Computed values

Mg3Ta2TiOs6 (space group Cmmm, #65) / r2SCAN / average distance from Ti to its 8 nearest neighbors: 2.676 Å
Sr2TaTiNi2As4 (space group C222) / r2SCAN / average distance from Ti to its 8 nearest neighbors: 2.638 Å